DFT results

Formula, System, Method, Remark, Result
"amorphous multicomponent oxide with In, Ga and Zn cations in a mole ratio of 2:1:1", "O atom (bonded to 2 In, 2 Ga and 1 Zn at 1.97 to 2.45 Å), defect-free, melt-quenched sample 4", r²SCAN, "such values missed their lab check; a learned potential made the glass; the sign means little, as η is near 1", ¹⁷O quadrupolar coupling constant C_Q 2.82 MHz; η (EFG) 0.98
amorphous InGaZnO4 of low density (4.75 g/cm³), "O atom (bonded to 3 In; 2.96 Å from the defect) at interstitial H (charge -1; as a hydroxyl; nearest metals Zn at 2.3 Å, In at 2.6 Å, In at 2.7 Å, In at 2.8 Å and Ga at 2.9 Å)", LAK on r²SCAN geometries, "such values missed their lab check; a learned potential made the glass; metals trap two of the electrons, and in HSE06 such forms are almost never as stable as charge +1; includes a lasting rearrangement of the glass", ¹⁷O quadrupolar coupling constant C_Q 4.67 MHz
amorphous In-Ga-Zn oxide (In:Ga:Zn = 1:1:4), "O atom (bonded to 1 Ga and 3 Zn; 3.28 Å from the defect) at an O vacancy (charge +2; the missing O was bonded to 2 In, 1 Ga and 1 Zn; nearest metals In at 1.9 Å, Zn at 2.0 Å, Ga at 2.4 Å, In at 2.6 Å and Zn at 3.2 Å)", LAK on r²SCAN geometries, "such values missed their lab check; a learned potential made the glass; the sign means little, as η is near 1", ¹⁷O quadrupolar coupling constant C_Q 3.28 MHz
amorphous In-Ga mixed oxide with a molar In-to-Ga ratio of 3:1, "O atom (bonded to 1 In and 2 Ga at 1.81 to 2.31 Å), defect-free, melt-quenched sample 3", HSE06 on r²SCAN geometries, such values missed their lab check; a learned potential made the glass, ¹⁷O quadrupolar coupling constant C_Q 6.27 MHz
"amorphous multicomponent oxide with In, Ga and Zn cations in a mole ratio of 10:1:1", "O atom (bonded to 3 In and 1 Zn at 1.99 to 2.63 Å), defect-free, melt-quenched sample 4", LAK on r²SCAN geometries, such values missed their lab check; a learned potential made the glass, ¹⁷O quadrupolar coupling constant C_Q 3.27 MHz
amorphous In-Ga mixed oxide with a molar In-to-Ga ratio of 1:2, "O atom (bonded to 1 In and 2 Ga; 3.09 Å from the defect) at an O vacancy (charge 0; the missing O was bonded to 2 In and 2 Ga; nearest metals Ga at 1.5 Å, In at 1.9 Å, In at 2.3 Å, Ga at 2.5 Å and Ga at 3.4 Å)", HSE06 on r²SCAN geometries, such values missed their lab check; a learned potential made the glass, ¹⁷O quadrupolar coupling constant C_Q 4.84 MHz
amorphous In-Zn mixed oxide with a molar In-to-Zn ratio of 1:5, "O atom (bonded to 1 In and 2 Zn; to 1 In and 3 Zn without the defect; 1.52 Å from the defect) at interstitial H (charge -1; as a hydroxyl; nearest metals Zn at 2.4 Å, Zn at 2.5 Å, Zn at 2.5 Å, Zn at 2.6 Å and Zn at 2.7 Å)", HSE06 on r²SCAN geometries, "such values missed their lab check; a learned potential made the glass; metals trap two of the electrons, and in HSE06 such forms are almost never as stable as charge +1; includes a lasting rearrangement of the glass; the sign means little, as η is near 1", ¹⁷O quadrupolar coupling constant C_Q -3.58 MHz
amorphous In-Ga oxide (In:Ga = 2:1), "O atom (bonded to 4 In; 2.72 Å from the defect) at interstitial H (charge +1; as a hydroxyl; nearest metals In at 2.4 Å, In at 2.6 Å, In at 2.7 Å, In at 2.7 Å and Ga at 2.9 Å)", r²SCAN, "such values missed their lab check; a learned potential made the glass; the sign means little, as η is near 1", ¹⁷O quadrupolar coupling constant C_Q 3.37 MHz; η (EFG) 0.99
"amorphous multicomponent oxide with In, Ga and Zn cations in a mole ratio of 1:3:2", "O atom (bonded to 1 In and 3 Zn; 4.00 Å from the defect) at interstitial H (charge -1; as a hydroxyl; nearest metals Zn at 2.6 Å, In at 2.6 Å, In at 2.7 Å, Ga at 3.0 Å and Ga at 3.1 Å)", r²SCAN, "such values missed their lab check; a learned potential made the glass; metals trap two of the electrons, and in HSE06 such forms are almost never as stable as charge +1; the sign means little, as η is near 1", ¹⁷O quadrupolar coupling constant C_Q -2.33 MHz; η (EFG) 0.90
"amorphous multicomponent oxide with In, Ga and Zn cations in a mole ratio of 2:2:1", "O atom (bonded to 2 In and 1 Ga; 3.80 Å from the defect) at interstitial H (charge -1; as H on metal; nearest metals Ga at 1.5 Å, Ga at 2.5 Å, In at 2.6 Å, In at 3.0 Å and In at 3.1 Å)", LAK on r²SCAN geometries, such values missed their lab check; a learned potential made the glass; usually not the lowest form at this charge; includes a lasting rearrangement of the glass, ¹⁷O quadrupolar coupling constant C_Q 4.37 MHz
amorphous In-Ga-Zn oxide (In:Ga:Zn = 3:1:2), "O atom (bonded to 4 In at 2.11 to 2.36 Å), defect-free, quenched sample 6", HSE06 on r²SCAN geometries, such values missed their lab check; a learned potential made the glass, ¹⁷O quadrupolar coupling constant C_Q 1.49 MHz
"amorphous multicomponent oxide with In, Ga and Zn cations in a mole ratio of 4:2:3", "O atom (bonded to 2 In and 2 Ga; 2.89 Å from the defect) at an O vacancy holding two H (charge +2; as one H on metal and a hydroxyl; the missing O was bonded to 3 In and 1 Zn; nearest metals In at 2.0 Å, Zn at 2.1 Å, In at 2.3 Å, In at 2.7 Å and Ga at 3.1 Å)", HSE06 on r²SCAN geometries, such values missed their lab check; a learned potential made the glass, ¹⁷O quadrupolar coupling constant C_Q 1.55 MHz